HSE06 at r2SCAN's lattice run on wurtzite AlN, Sc_Al-C_N pair, C1-symmetric defect with net charge +3 finished: length of the defect's C-N bond = 1.364 angstrom